According to r2SCAN+rVV10, the band of the N-C stretch of CH3 bonded to N (mixed with the C-C stretch of CH3 bonded to C; the lower in wavenumber of 2 such; 2 modes per cell) at the reacting site before the step O-H* + O-Hf(NEtMe)3* → (O)2Hf(NEtMe)2* + HNEtMe (earlier: Hf(NEtMe)4 binds at O-H and loses NEtMe as HNEtMe) on amorphous SiO₂ surface carrying 4.1 × 10¹⁴ OH/cm² (1.5 nm² cell) (remark: one small patch, and a learned potential made the glass) has a relative weight of the specified vibration in the band of 36 %.